With rev-vdW-DF2, we obtain for CH3CH(CH3)OH adsorbed on Mo(110) precovered with 1.1 PhMe per nm² (surface cell area 1.75 nm²) a net charge of the adsorbed species by Bader analysis of -0.08 e, an adsorbate-induced work function change of -0.37 eV and a harmonic ν_max of the adsorbate of 3369 cm⁻¹.
Calculations on Rh(hfac)(CO)2 adsorbed on Rh(211) precovered with 5.6 O per nm² (1.78 nm² cell, hfac: hexafluoroacetylacetonate) with rev-vdW-DF2 yield a net charge of the adsorbed species by Bader analysis of -0.52 e, an adsorbate-induced work function change of 0.25 eV and a harmonic ν_max of the adsorbate of 3162 cm⁻¹.